Compound  Theory  Energy change from the start [eV]
Si: silicon with 1 As, 2 N and 1 H added, in charge state +1, structure 369576  Ours   (PBEsol)  -0.64
HfO2: polar orthorhombic HfO2 with 1 Al added, and 1 Hf and 2 O removed, in charge state +1, structure 626bc5  Ours   (PBEsol)  -0.13
TiN: the TiN(001) surface with 1 N and 4 O added, structure fa8ba9  Ours   (PBEsol)  -5.69
SiO2: α-quartz with 1 O and 3 H added, and 1 Si removed, structure 41a4f3  Ours   (PBEsol)  -11.55
Cu: the Cu(111) surface with 2 C and 2 O added, and 1 Cu removed, structure a79e5a  Ours   (PBEsol)  -2.23
SiC: 4H-SiC with 1 B, 2 C and 1 O added, and 1 Si removed, in charge state −1, structure 41ffab  Ours   (PBEsol)  2.28
AlN: AlN with 2 Ge added, and 2 Al and 1 N removed, in charge state +1, structure a0e9ae  Ours   (PBEsol)  -1.28
MoS2: monolayer MoS2 with 1 H added and 3 Mo removed, structure 7d6e51  Ours   (PBEsol)  -1.78
Ru: the Ru(0001) surface with 1 O and 2 H added, structure a38666  DFT-r2SCAN  -0.28
Al2O3: α-Al2O3 with 1 C, 1 N and 1 H added, and 1 Al removed, in charge state −1, structure f5b1d7  Ours   (PBEsol)  -6.82